At the r2SCAN+rVV10 level, Pd_i in zinc-blende indium antimonide shows a Q_Bader(Pd), q = 0 of -0.43 e. According to DFT-r2SCAN, Pd_i in rhombohedral yttrium oxyfluoride (R-3m, no. 166) has a Q_Bader(Pd), q = +4 of 1.23 e, a Q_Bader(Pd), q = +3 of 0.99 e, a Q_Bader(Pd), q = +1 of 0.56 e, a Q_Bader(Pd), q = 0 of 0.06 e and a Q_Bader(Pd), q = -2 of -0.93 e. According to r2SCAN+rVV10, a top Pd atom (originally bonded to 4 Cl) carrying 1 CF3COO (the surface has 1 Cl fewer) on α-PdCl2 (110) (periodic surface cell, 1.55 nm² in area) has a Bader charge on Pd of 0.78 e, a total ligand charge by Bader partitioning of -0.54 e, an outward atomic displacement of Pd of 0.56 angstrom, a shortest bond distance from the Pd atom to the surface of 2.31 angstrom and a remaining back-bond count of the Pd atom to the surface of 3.